DFT results

According to hybrid DFT (HSE06), the point defect $\mathrm{Na_{Ge}}$ in zinc blende Ge$_{0.5}$Si$_{0.5}$ (F-43m) has a distance from the Na atom to its nearest neighbour, Si (charge +1) of 2.73 Å, a displacement of the Na atom from the lattice site (charge +1) of 0.83 Å, a distance from the Na atom to its nearest neighbour, Si (charge 0) of 2.79 Å and a displacement of the Na atom from the lattice site (charge 0) of 1.06 Å.